Within LC-ωPBE-D3(BJ)/SMD//B3LYP-D4, the aqueous cleavage of the V-O bond of VO(OH)2-OVO(OH)2 (a cluster model of V2O5) by HF2⁻ (3 further explicit waters, etchant at 1 mol/L, a path on which the metal first binds the new group) (remark: this method missed its lab check; includes the metal's uptake of water; the metal may hold too few waters; forms with a further bridge, which can be much lower, were left out) is found to have a Gibbs energy of the fourth transition state relative to the separated reactants (V-O breaks, 25 °C) of 16.0 kJ/mol and a Gibbs energy of the product complex relative to the separated reactants (25 °C) of -4.4 kJ/mol.

Within a mean-field microkinetic model on r2SCAN+rVV10//rev-vdW-DF2 (worse than guessing on published processes), thermal ALD of MoSi2 on Mo/Si-terminated tetragonal MoSi2(110) from MoI4, then SiH3N(CH3)2 (doses: 10 Pa for 2 s then 100 Pa for 10 s, with 5 s purges) (remark: this model missed its lab check; growth from the precursor alone may be false; some by-products' volatility is assumed; saturation is unsure, as dense layers rebuild the surface) is found to have a lowest temperature of the ALD window (scanned from 50 to 400 °C) of 400 °C and a highest temperature of the ALD window (scanned from 50 to 400 °C) of 400 °C.

The band of the rock of CH3 bonded to N (the 2nd highest in wavenumber of 3 such; one mode per cell) at the reacting site after the step N-H* + Mo(NtBu)2(NMe2)2 → N-Mo(NtBu)2(NMe2)* + HNMe2 on (0001) face of beta-Si3N4 carrying 6.0 NH2 sites and 6.0 NH sites per nm² (1.5 nm² per periodic cell) was studied in DFT-PBEsol (remark: such values missed their lab check in r2SCAN+rVV10; the product may have lower forms), where its harmonic wavenumber equals 1089 cm-1.

Within PBEsol ΔSCF on r2SCAN geometries, a potassium dopant on a gallium site (K_Ga) in monoclinic Ga2O3 (charge -2, on the Ga site with 6 O at 1.94 to 2.07 Å, atom: Ga with 4 O at 1.76 to 1.87 Å, 3.4 Å from the defect) (remark: such values missed their lab check, which had only other elements) is found to have a core-level Ga 2p binding-energy shift (relative to the same site in the perfect crystal) of -0.88 eV and a core-level Ga 2p binding-energy shift (relative to the mean over Ga's sites in the perfect crystal) of -0.81 eV.

A vacancy–scandium defect pair (V_Al–Sc_Al) in AlN (total magnetization (μB): 3 for q = 0, 2 for q = -1) was studied in HSE06 + one-dimensional multiphonon theory (remark: the spin is unsure; other routes probably dominate; depends on where the coupling is taken; such values missed their lab check badly, and real capture can be far faster), where its direct multiphonon capture cross-section at 300 K (hole capture at charge -1) equals 2.8e-18 cm², its direct multiphonon capture cross-section at 150 K (hole capture at charge -1) equals 3.3e-18 cm², its direct multiphonon capture cross-section at 450 K (hole capture at charge -1) equals 3.9e-18 cm², its direct multiphonon capture coefficient at 300 K (hole capture at charge -1) equals 2.6e-11 cm³/s and its activation energy of the capture cross-section near 300 K (hole capture at charge -1) equals 0.01 eV.

Within LAK on r2SCAN geometries, a hydroxyl's O at interstitial H (charge -1; with two electrons trapped on metals) in amorphous Ga-Zn oxide (Ga:Zn = 2:1) (remark: such values missed their lab check; a learned potential made the glass; some sites may ionize in a larger cell; some sites aren't minima in HSE06; most sites include a lasting rearrangement of the glass) is found to have a size of the quadrupole coupling C_Q of ¹⁷O (mean over 34 sites) of 5.97 MHz, a size of the quadrupole coupling C_Q of ¹⁷O (lowest of 34 sites) of 3.19 MHz, a size of the quadrupole coupling C_Q of ¹⁷O (highest of 34 sites) of 7.82 MHz, a scatter (1σ) of the size of the quadrupole coupling C_Q of ¹⁷O (over 34 sites) of 1.15 MHz, a size of the quadrupole coupling C_Q of ¹⁷O (mean over the 9 sites where it's bonded to 2 Ga) of 6.56 MHz and a size of the quadrupole coupling C_Q of ¹⁷O (mean over the 7 sites where it's bonded to 1 Ga and 1 Zn) of 6.65 MHz.

Within PBE0-D3(BJ)//ωB97X-D3(BJ), the gas-phase ion-pair formation e⁻ + SbH2(NHtBu) → SbH2⁻ + NHtBu⁺ (rearranged) + e⁻ (remark: not checked against measurements) is found to have a thermochemical threshold energy at 0 K of 5.89 eV.

Within RPBE//rev-vdW-DF2, the reaction cyclo[C(CH2CH3)CH(O)CHCHCH]* → cyclo[C(CHCH3)CH(O)CHCHCH]* + H* on Rh(100) is found to have an activation barrier from the adsorbed reactant of 0.49 eV.

Within ωB97X-D3(BJ), the protonolysis reaction TaHI4(g) + H2(g) → TaH2I3(g) + HI(g) is found to have a Ta-I distance (reacting bond in the first reactant) of 2.59 Å, a Ta-I Mayer bond order (reacting bond in the first reactant) of 1.26, a Hirshfeld charge on the Ta in the first reactant of 0.34 e, a H-H distance (reacting bond in the second reactant) of 0.76 Å and a H-H Mayer bond order (reacting bond in the second reactant) of 1.00.

A tellurium–arsenic defect pair (Te_As–As_Ga) in GaAs (charge 0, spin 1/2, about C3v symmetry, nucleus: Ga with 4 As at 2.45 to 2.46 Å, 8.11 Å from the atom with the most spin, mean of 6 alike) was studied in DD-PBE0 on HSE06 geometries, where its net spin on the atom (in its Voronoi cell) equals 0.007 electrons.

Within optB86b-vdW on r2SCAN geometries, Sn migration by the vacancy mechanism in MoC (P-6m2) (on Mo's site, paired with a vacancy of Mo, rich limits set by the pure elements or spontaneous vacancies, ignoring other compounds) (remark: the same calculation in r2SCAN missed its lab check; diffusion in real samples may be far faster) is found to have an activation energy of diffusion with equilibrium vacancies (Mo-rich) of 8.78 eV and an activation energy of diffusion with equilibrium vacancies (C-rich) of 8.33 eV.

an intermediate of the gas-phase ligand exchange Ru(CH2CHCH2)2(cod) + AlCl3 → Ru(CH2CHCH2)(cod)Cl + Al(CH2CHCH2)Cl2 (singlet, with both the old and the new bonds; cod: 1,5-cyclooctadiene) was studied in ωB97X-D3(BJ), where its Al-C distance (bond that the reaction forms) equals 1.97 Å and its Al-C Mayer bond order (bond that the reaction forms) equals 1.00.

Within DFT-PBEsol, antipolar orthorhombic (Pbca) Hf0.5Zr0.5O2 doped with 6.25 cat.% Er, charge-compensated by oxygen vacancies on 1.56% of the O sites (in-plane cell vectors of the polar phase's (001) plane scaled by -2% biaxial strain, own orientation of lowest energy, one special quasi-random Hf15Zr15Er2O63 cell) (remark: not checked against measurements) is found to have an energy relative to the polar Pca21 film of -39.8 meV per formula unit.

Within harmonic transition-state theory on RPBE//rev-vdW-DF2, N2O* dissociation to NO* + N* on PF3/Ir(111) with 2.9 PF3 species/nm² (slab cell with a surface area of 1.03 nm²) (remark: the barrier may be too high, as the path starts above the reactants' lowest state; the saddle has no imaginary mode on a rigid slab; an earlier saddle may be higher; the reactant is unbound in this method, so this means little) is found to have a log10 of the forward rate constant in s⁻¹ (200 °C) of 7.3, a log10 of the forward rate constant in s⁻¹ (300 °C) of 8.3 and a log10 of the forward rate constant in s⁻¹ (400 °C) of 9.0.

Within DFT-r2SCAN, a Zn atom (bonded to 4 O; 3.92 Å from the defect) at interstitial H (charge -1; as H on metal; nearest metals In at 1.9 Å, In at 2.0 Å, In at 3.0 Å, Zn at 3.5 Å and Zn at 3.6 Å) in In-Ga-Zn oxide (amorphous, 2:1:3 metal atomic ratio) (remark: not checked against measurements; a learned potential made the glass; usually not the lowest form at this charge; includes a lasting rearrangement of the glass; without the cell's charged background, about 0.2 eV higher per unit of positive charge; with the core hole its sign may differ) is found to have an initial-state Zn 1s binding-energy shift (relative to its element's mean in the defect-free film) of 0.15 eV and an initial-state Zn 1s binding-energy shift (relative to the same atom without the defect) of 0.10 eV.

Within RPBE, a W monomer on bare NiAl(110) (remark: the same calculation in r2SCAN+rVV10 missed its lab check on metal adatoms) is found to have an adsorption energy from the free atom (negative if bound) of -3.729 eV.